Calculated properties

Calculations on Ge<sub>3</sub>N<sub>8</sub>Si<sub>2</sub>Sn in Pm (ε<sub>biax</sub> = +1.5% in the (001) plane, all other strains zero) with DFT (LDA) yield a calculated lowest direct bandgap of 2.343 eV.

Calculations on L12 Al<sub>3</sub>Sc in Pm-3m (under biaxial strain of +0.75% in the (001) plane) with DFT-PBE (remark: without LO-TO splitting) yield a highest Γ-point phonon frequency of 326 cm^-1.